## *RuH2(PF3)2 → *RuH(PF3)2 + *H on RuAl(100) (Al-terminated)
harmonic transition-state theory on rev-vdW-DF2 results
remark: this method missed its lab check on barriers
200 °C forward rate constant, log10(k/s⁻¹): 0.4
300 °C forward rate constant, log10(k/s⁻¹): 2.7
400 °C forward rate constant, log10(k/s⁻¹): 4.3
log10 of the backward rate constant in site⁻¹ s⁻¹ at 300 °C and unit coverages: 7.5

## otherwise H-terminated Si(110), band of the Ge-H stretch of GeH bonded to Ge and two Si (one mode per cell) at the reacting site after the step SiH2Cl2(g) → SiHCl2* + H* (at two bonded surface atoms (bare Ge and bare Ge)), slab model with a cell area of 1.3 nm²
DFT (PBEsol) results
remark: not checked against measurements; the product may have lower forms
out-of-plane IR intensity per cell: 7.1 km/mol

## (01-12) GaF3 at the fivefold site, reaction Ga(Me2amd)* + F* + H(Me2amd)(g) → Ga(Me2amd)2* + HF(g) (Me2amd = N,N'-dimethylacetamidinate) at a top Ga atom (originally bonded to 5 F), in-plane supercell area: 2.01 nm2
RPBE//r2SCAN+rVV10 results
remark: not checked against measurements; a state may be metastable
energy change on ligand uptake: 1.88 eV

## amorphous Ta2O5 with 4.7 OH per nm², carrying the product of O-H* + Ru(dmbd)(CO)3 → O-Ru(CO)3(dmbd·H)*, reaction Ru(CO)3(dmbd·H)* + H2 → RuH(CO)3* + dmbd·H2, 1.27 nm² cell, gas at 10 Pa
transition-state theory on HSE06-D3(BJ)//r2SCAN+rVV10 results
remark: not checked against measurements; a higher saddle may lie on the way; one patch of a glass that a learned potential made; the precursor's own reaction is doubtful; the slab has a lower form
log10 of the net rate per site in s⁻¹ at 150 °C, ignoring competing reactions: -3.1
log10 of the net rate per site in s⁻¹ at 250 °C, ignoring competing reactions: -2.0
log10 of the net rate per site in s⁻¹ at 350 °C, ignoring competing reactions: -1.2
log10 of the net rate per site in s⁻¹ at 450 °C, ignoring competing reactions: -0.6

## H at an interstitial site in amorphous In-Ga-Zn oxide (In:Ga:Zn = 5:1:3 at. ratio), charge -1, H bonded to an O whose neighbours are Zn at 2.17 Å, In at 2.21 Å, In at 2.28 Å, next O at 1.82 Å from the H
r2SCAN meta-GGA results
remark: a learned potential made the glass; this method's wavenumbers just missed their lab check
harmonic vibrational frequency of the O-H stretch: 3217 cm^-1
O–H bond distance: 0.994 angstrom
Bader charge of H: 0.61 e

## bixbyite O3Y2, yttrium vacancy (V_Y), charge +1, spin 1, on the Y site with 6 O at a mean 2.28 Å, about C1 symmetry, nucleus: O with 4 Y at 2.29 to 2.31 Å, 6.38 Å from the atom with the most spin, mean of 2 alike
r2SCAN on HSE06 geometries results
remark: the state is in doubt
quadrupolar coupling constant χ of oxygen-17: 1.07 MHz
Voronoi atomic spin population ρ: 0.023 electrons

## gaseous SnH3(NEt2), name: (diethylamido)trihydridotin
ωB97X-D3(BJ) results
smallest tin–hydrogen internuclear separation (central atom to ligand): 1.703 angstrom
longest centre–ligand distance r_max(Sn–H): 1.714 angstrom
interatomic distance d(Sn-N): 2.025 angstrom
H-Sn-H bond angle (min.): 109 °
largest hydrogen–tin–hydrogen bond angle: 111 °
smallest H–Sn–N valence angle: 105 °

## free-standing HfO2 slab (parent phase: polar orthorhombic Pca21, orientation: (101), cation layers: 8), polar axis [001], (1×2) surface cell of 73 Å² with 1 × (F⁻ adsorbed on the P+ surface, F substituted for O on the P− surface)
r2SCAN+rVV10 results
remark: not checked against measurements
effective coordination number (ECN) in cation layer 1, counting from the positively polarised face: 5.2
effective coordination number (ECN) in cation layer 2, counting from the positively polarised face: 6.4
effective coordination number (ECN) in cation layer 3, counting from the positively polarised face: 6.7
effective coordination number (ECN) in cation layer 4, counting from the positively polarised face: 6.7
effective coordination number (ECN) in cation layer 5, counting from the positively polarised face: 6.7
effective coordination number (ECN) in cation layer 6, counting from the positively polarised face: 6.8

## a-In–Ga–Zn–O with cation ratio In:Ga:Zn = 2:2:1, O atom (bonded to 1 In, 1 Ga and 1 Zn; 3.15 Å from the defect) at interstitial H (charge -1; as H on metal; nearest metals Ga at 1.6 Å, In at 1.9 Å, Ga at 2.7 Å, Zn at 3.1 Å and Ga at 3.2 Å)
r2SCAN meta-GGA results
remark: not checked against measurements; a learned potential made the glass; usually not the lowest form at this charge; without the cell's charged background, about 0.2 eV higher per unit of positive charge; with the core hole its sign may differ
initial-state chemical shift of the O 1s binding energy from its mean in the defect-free film: -0.27 eV
change in the atom's initial-state O 1s binding energy on introducing the defect: -0.06 eV

## B20 RuSi, fluorine-on-silicon substitution (F_Si)
r2SCAN meta-GGA results
QTAIM charge of the F atom with the defect in the +1 charge state: -0.68 e
QTAIM charge of the F atom with the defect in the 0 charge state: -0.69 e
QTAIM charge of the F atom with the defect in the -1 charge state: -0.70 e

## Mo-doped t-ZrO2 (P42/nmc) with 12.5% of cation sites substituted and 6.25% of cation sites vacant for charge compensation, unstressed, disorder represented by a single Zr26Mo4O64 quasirandom cell
r2SCAN+rVV10 results
remark: not checked against measurements; the tetragonal cell is distorted, and is tetragonal only on average
shortest lattice parameter of the pseudocubic cell: 5.096 angstrom
intermediate edge length of the pseudocubic cell: 5.100 angstrom
longest edge of the pseudocubic cell: 5.194 angstrom

## Sc2O3 with an amorphous structure, one H2O molecule, deepest energy well in a single cell, centered 2.03 Å from the closest atom of the undisturbed matrix, with a closest contact of 1.34 Å between H and O
rev-vdW-DF2 on r2SCAN+rVV10 geometries results
remark: not checked against measurements; a learned potential made the glass; bonds of the glass change; for the intact gas, which may also react with the glass
binding energy of the dissolved species in the host (free gas as zero, negative if bound): 0.12 eV

## rhombohedral GaInO4Zn (R3m), sulfur-on-oxygen substitution (S_O), 3a site, nearest neighbours 1 Ga + 3 Zn, d_avg = 1.98 Å
r2SCAN meta-GGA results
QTAIM charge of the S atom with the defect in the +6 charge state: 2.60 e
QTAIM charge of the S atom with the defect in the 0 charge state: -1.00 e

## orthorhombic SiTi (Pnma), interstitial silicon (Si_i)
PBEsol + defect scattering theory results
remark: not checked against measurements; only the initial slope, as a whole at.% may add far less
Δρ_0,avg/c in the dilute limit: 108 μΩ cm per at.%

## a 5-layer stack of BN in Ab Bc Ca Ac Cb stacking, sites lettered from the bottom, anions in capitals
optB86b-vdW results
remark: not checked against measurements
calculated VBM–CBM gap: 3.97 eV

## beta-N4Si3, germanium–carbon complex (Ge_Si–C_N), charge 0, spin 1/2, on the N site with 3 Si at a mean 1.73 Å, about Cs symmetry, nucleus: N with 3 Si at 1.73 Å, 2.88 Å from the atom with the most spin, mean of 2 alike
PBEsol on HSE06 geometries results
isotropic hyperfine parameter A_iso of ¹⁴N: 1.95 MHz
dipolar hyperfine coupling T of ¹⁴N (A∥ = A_iso + 2T): 0.88 MHz
¹⁴N nuclear quadrupole coupling constant: -2.11 MHz
Voronoi atomic spin population ρ: 0.014 electrons

## wurtzite GaN (P63mc), Ga on N's site, net spin 3 μB at charge +1 and 2 μB at charge 0
HSE06 hybrid DFT results
offset ΔQ of the potential energy curve minima for charge states +1 and 0: 1.71 amu^½ Å
max. atomic displacement, +1/0: 0.10 angstrom

## gaseous RuI2(CO)4⁻, doublet, in loosely held pieces, anion of: tetracarbonyldiiodoruthenium
ωB97X-D3(BJ) results
net Hirshfeld charge on the Ru atom: 0.18 e
Hirshfeld charge per I atom: -0.38 e
unpaired spin population on ruthenium from Hirshfeld analysis: 0.60
Hirshfeld spin population ρ_spin of each I: 0.06

## gaseous GaCl(OH), name: chloro(hydroxo)gallium
PBE0-D3(BJ)//ωB97X-D3(BJ) results
remark: not checked against measurements
ionization energy without geometry relaxation: 9.09 eV
adiabatic ionization energy (AIE): 8.00 eV
vertical electron affinity: 1.91 eV
adiabatic electron affinity: 2.57 eV
vertical detachment energy (VDE) of the anion: 3.21 eV

## gas-phase reaction Al(CH3)ClI → AlI + CH3Cl
r2SCAN+rVV10//PBE0-D3(BJ) results
remark: the same calculation in ωB97M-V missed its lab check on main-group barriers
transition-state enthalpy relative to reactants at 298 K, one step: 405.2 kJ/mol

## a-SiO2/a-InGaZnO4 interface with a nearby oxygen vacancy, z = 3.2 Å into a-SiO2 (z = 0 at interface 1), bonding neighbors: 2 Si, E_F = 0 at the a-InGaZnO4 VBM, O2 molecules as chemical potential reference
HSE06 hybrid DFT results
remark: one site in one model; not checked against measurements
E^f (q = +1): 4.18 eV
E^f (q = 0): 5.24 eV

## rock-salt MgO with 1 Ca for Mg in 16 formula units, stress-free, space group Im-3m, pseudocubic axes a ≤ b ≤ c, single domain at 0 K and fixed strain
DFT (PBEsol) results
remark: not checked against measurements; r2SCAN+rVV10 misses the rise in permittivity seen in real (Be,Mg)O films
ε_r along c between E = −1 and +1 MV/cm: 11.1
field-induced polarization at 1 MV/cm along the c axis: 0.89 μC cm⁻²
stored energy density ∫E dP from 0 to 1 MV/cm along c: 0.45 J/cm³

## 3C-SiC (F-43m), Ge on C's site, charge +2, 2 unpaired electrons, no free-carrier scattering, 1e20 defects/cm³
r2SCAN + T-matrix and Boltzmann transport results
remark: this method missed its lab check on dopants that give free carriers; leaves out scattering by the defect's spin or reorientation; may not be converged in the phonon mesh; rough, as its electronic state depends on the k-points
lattice thermal conductivity κ_L at room temperature in the mass-only approximation for defect scattering: 239 W m-1 K-1

## Al(CH3)Cl2* on Mo(111)
rev-vdW-DF2 results
ZPE change on adsorption: -0.01 eV
net QTAIM charge on the adsorbate: -0.50 e
adsorption-induced work function change at a coverage of one adsorbate per 1.2 nm²: 0.07 eV
ω_max of the adsorbate (harmonic): 2983 cm^-1